Simulation summary

* monoclinic Ti5NbN6 (space group C2/m): CHGNet 0.3.0 (machine-learned potential) average volume per atom 10 Å³/atom
* tetragonal Zn5S2Se2Te (space group I-4m2), +1% uniaxial deformation along [001]: Stillinger-Weber (force field) average volume per atom 23 Å³/atom